{"compound": "Cs3Ga2S4", "space_group": "C2/c", "method": "r²SCAN+rVV10", "ωp [eV]": 1.86, "rms Fermi velocity ⟨v_F²⟩^(1/2) [×10⁵ m/s]": 4.88, "ρ0 × λ [×10⁻¹⁶ Ω m²]": 71.9, "ħω_p,min [eV]": 0.31, "maximum plasma frequency [eV]": 3.17, "product of resistivity and electron mean free path along the most favourable axis [×10⁻¹⁶ Ω m²]": 24.8}
{"compound": "Mn3Se2Te2", "space_group": "C2/m", "method": "r²SCAN", "ωp [eV]": 1.96, "rms Fermi velocity ⟨v_F²⟩^(1/2) [×10⁵ m/s]": 2.72, "ρ0 × λ [×10⁻¹⁶ Ω m²]": 40.9, "ħω_p,min [eV]": 1.37, "maximum plasma frequency [eV]": 2.26, "product of resistivity and electron mean free path along the most favourable axis [×10⁻¹⁶ Ω m²]": 30.5}
{"compound": "PaSc2Co2", "space_group": "Immm", "method": "r²SCAN", "ωp [eV]": 3.68, "rms Fermi velocity ⟨v_F²⟩^(1/2) [×10⁵ m/s]": 3.23, "ρ0 × λ [×10⁻¹⁶ Ω m²]": 12.8, "ħω_p,min [eV]": 1.85, "maximum plasma frequency [eV]": 4.54, "product of resistivity and electron mean free path along the most favourable axis [×10⁻¹⁶ Ω m²]": 8.25}
{"compound": "CuNiPt", "space_group": "P4/nmm", "method": "r²SCAN", "ωp [eV]": 6.24, "rms Fermi velocity ⟨v_F²⟩^(1/2) [×10⁵ m/s]": 5.81, "ρ0 × λ [×10⁻¹⁶ Ω m²]": 8.52, "ħω_p,min [eV]": 5.79, "maximum plasma frequency [eV]": 6.46, "product of resistivity and electron mean free path along the most favourable axis [×10⁻¹⁶ Ω m²]": 7.46}
{"compound": "CGaTaV", "space_group": "P6_3mc", "method": "r²SCAN", "ωp [eV]": 4.06, "rms Fermi velocity ⟨v_F²⟩^(1/2) [×10⁵ m/s]": 4.30, "ρ0 × λ [×10⁻¹⁶ Ω m²]": 14.0, "ħω_p,min [eV]": 2.60, "maximum plasma frequency [eV]": 4.62, "product of resistivity and electron mean free path along the most favourable axis [×10⁻¹⁶ Ω m²]": 10.9}
{"compound": "Ru5Si3", "space_group": "Cm", "method": "r²SCAN", "ωp [eV]": 2.43, "rms Fermi velocity ⟨v_F²⟩^(1/2) [×10⁵ m/s]": 2.27, "ρ0 × λ [×10⁻¹⁶ Ω m²]": 20.8, "ħω_p,min [eV]": 2.07, "maximum plasma frequency [eV]": 2.94, "product of resistivity and electron mean free path along the most favourable axis [×10⁻¹⁶ Ω m²]": 15.9}
{"compound": "RhBi4", "space_group": "P4/nbm", "method": "r²SCAN+rVV10", "ωp [eV]": 4.06, "rms Fermi velocity ⟨v_F²⟩^(1/2) [×10⁵ m/s]": 5.47, "ρ0 × λ [×10⁻¹⁶ Ω m²]": 17.7, "ħω_p,min [eV]": 4.03, "maximum plasma frequency [eV]": 4.14, "product of resistivity and electron mean free path along the most favourable axis [×10⁻¹⁶ Ω m²]": 17.2}
{"compound": "LaRh5P2", "space_group": "Immm", "method": "r²SCAN", "ωp [eV]": 3.61, "rms Fermi velocity ⟨v_F²⟩^(1/2) [×10⁵ m/s]": 3.64, "ρ0 × λ [×10⁻¹⁶ Ω m²]": 15.4, "ħω_p,min [eV]": 3.09, "maximum plasma frequency [eV]": 4.18, "product of resistivity and electron mean free path along the most favourable axis [×10⁻¹⁶ Ω m²]": 11.4}
{"compound": "CSi2Y6", "space_group": "P2_1/c", "method": "r²SCAN", "ωp [eV]": 1.36, "rms Fermi velocity ⟨v_F²⟩^(1/2) [×10⁵ m/s]": 1.62, "ρ0 × λ [×10⁻¹⁶ Ω m²]": 51.3, "ħω_p,min [eV]": 1.16, "maximum plasma frequency [eV]": 1.51, "product of resistivity and electron mean free path along the most favourable axis [×10⁻¹⁶ Ω m²]": 45.3}
{"compound": "Cu7Pt", "space_group": "Fm-3m", "method": "r²SCAN", "ωp [eV]": 6.20, "rms Fermi velocity ⟨v_F²⟩^(1/2) [×10⁵ m/s]": 8.46, "ρ0 × λ [×10⁻¹⁶ Ω m²]": 11.3}
{"compound": "Hf4MoC3N2", "space_group": "R-3m", "method": "r²SCAN", "ωp [eV]": 3.89, "rms Fermi velocity ⟨v_F²⟩^(1/2) [×10⁵ m/s]": 5.59, "ρ0 × λ [×10⁻¹⁶ Ω m²]": 19.3, "ħω_p,min [eV]": 1.87, "maximum plasma frequency [eV]": 4.58, "product of resistivity and electron mean free path along the most favourable axis [×10⁻¹⁶ Ω m²]": 14.0}
{"compound": "CoMg14Ni", "space_group": "Amm2", "method": "r²SCAN", "ωp [eV]": 4.92, "rms Fermi velocity ⟨v_F²⟩^(1/2) [×10⁵ m/s]": 7.57, "ρ0 × λ [×10⁻¹⁶ Ω m²]": 16.8, "ħω_p,min [eV]": 4.64, "maximum plasma frequency [eV]": 5.12, "product of resistivity and electron mean free path along the most favourable axis [×10⁻¹⁶ Ω m²]": 15.8}